Calculated properties

gas-phase negative ion formation via e⁻ + C2F5COF → CF3CF2CO + F⁻, parent molecule: pentafluoropropionyl fluoride | ωB97M-V//ωB97X-D3(BJ) (remark: not checked against measurements) | thermodynamic threshold energy at 0 K 1.73 eV